DFT results

* low-cristobalite SiO2(101) (single-silanol coverage: 4.9 nm⁻²), band of the scissor of NH2 bonded to Mo (one mode per cell) at the reacting site after the step O-MoOCl3* + NH3 → O-MoOCl2(NH2)* + HCl (earlier: MoOCl4 binds at O-H and loses Cl as HCl), lateral cell size 1.6 nm²: rev-vdW-DF2 (remark: such values missed their lab check in r2SCAN+rVV10; the product may have lower forms) harmonic wavenumber 1484 1/cm
* hydroxylated α-Al2O3(0001) (15.3 bridging OH/nm²), band of the O-H stretch of OH bonded to two Al (one mode per cell) at the reacting site after the step O-SiMe3* + TiCl4 → O-TiCl3* + SiMe3Cl (earlier: SiMe3(NMe2) binds at O-H and loses NMe2 as HNMe2), lateral cell size 1.4 nm²: r2SCAN+rVV10 (remark: such values missed their lab check in r2SCAN+rVV10; the product may have lower forms) harmonic wavenumber 3837 1/cm, anharmonic frequency (Morse estimate) 3650 1/cm, harmonic wavenumber with deuterium substituted for hydrogen 2794 1/cm
* AlN(10-10), with one OH on each top Al and one H on each top N, band of the bend of OH bonded to Al (the lower in wavenumber of 2 such; one mode per cell) at the reacting site after the step O-H* + MoO2Cl2 → O-MoO2Cl* + HCl, 0.9 nm² cell: GGA-PBEsol (remark: the product may have lower forms) harmonic wavenumber 683 1/cm
* zincblende AsGa (space group No. 216), pair made of a Zn atom occupying a Ga lattice site and a Si atom occupying a Ga lattice site, charge 0, Cs symmetry, local vibrational mode: the highest of 3: PBEsol at r2SCAN's lattice harmonic wavenumber for a supercell of 64 lattice sites with single-k-point sampling 381 1/cm